Calculated properties

Q: What does HSE give for a (110) slab of CuAu<sub>4</sub> (space group I4/mmm, tetragonal) (thickness t = 8.1 Å)?
A: The density of states within about 0.2 eV of the Fermi energy is 0.261 states/eV per atom.